BC18O2F15 (space group P-1) was studied in r²SCAN+rVV10, where its formation enthalpy equals -0.91 eV/atom.
Within r²SCAN, russellite bismuth tungstate is found to have an ε_elec from r2SCAN of 5.68.
Within r²SCAN, neutral V_N in anti-rutile dititanium nitride (N-rich conditions) is found to have an E_f of 4.60 eV.
Within r²SCAN, intermetallic La3Ni2RhZn3 (space group P-62m) is found to have a formation enthalpy of -0.44 eV/atom.
Within r²SCAN, InHf2N3 (space group P-3m1) is found to have a modulus of rigidity of 50 GPa and a Young modulus of 134 GPa.
Within r²SCAN, intermetallic HfPd2Zn (space group Fm-3m) is found to have a mass density of 11.84 g/cc, a ΔE vs. competing phases of 21 meV/atom, an E_coh of 4.69 eV/atom and a D(EF) of 0.49 per eV per atom.
Within r²SCAN, cobalt germanide (Co7Ge2) (space group P2_1/m) is found to have a total magnetic moment per atom of 1.23 Bohr magnetons per atom.
the LiSr3AlAs2Se2(112) surface (space group P2/m) was studied in r²SCAN+rVV10, where its surface energy equals 0.53 J m⁻².
the intermetallic Ti3Mo2Tc2(171) surface (space group Cmcm) was studied in r²SCAN, where its surface energy equals 2.57 J m⁻².
Within r²SCAN, Na3Al(HPO4)(PO4)(OH) (space group C2/m) is found to have a mass density of 2.70 g/cc, a ΔE vs. competing phases of -13 meV/atom and an E_coh of 4.94 eV/atom.
Within G₀W₀@r²SCAN, silver magnesium gallium selenide (AgMg2GaSe4) (space group Pmn2_1) is found to have a calculated direct–fundamental quasiparticle gap difference (G₀W₀, electron–hole interaction neglected) of 0.00 eV.
Within r²SCAN, the La2NSeF(100) surface (space group P2_1/m) is found to have a surface energy of 0.52 J m⁻².